Simulation summary

## Ca2RuIrO6 in C2/m
r2SCAN meta-GGA results
mean distance from Ir to its 6 nearest neighbours: 2.022 Å
mean distance from Ru to its 6 nearest neighbours: 2.017 Å